Computed values

Q: What does HISS give for N_O in cassiterite (SnO2) (spin magnetic moments of 1 and 2 μB in charge states +4 and +3, respectively, metastable in charge state +3) (remark: it has rearranged away from the named sites; the same atoms are lower as another defect; one charge is never the lowest (negative U); such values missed their lab check)?
A: The optical ionization energy (vertical) for electron detrapping from charge +3 is 2.18 eV and the vertical emission energy for recombination of a valence band hole with the defect in charge state +3 is 1.87 eV.

Q: What does HSE06 give for S_O-v_Ga in monoclinic Ga2O3 (4 O around the Ga site (mean 1.84 Å) and 3 Ga around the O site (mean 1.87 Å), M = 1 μ_B for charge +2, 0 μ_B for charge +1, charge +1 in its metastable form) (remark: it has rearranged away from the named sites; one charge is never the lowest (negative U); the same atoms are lower as another defect; such energies were too low in their lab check)?
A: The optical ionization energy (vertical) for electron detrapping from charge +1 is 2.79 eV.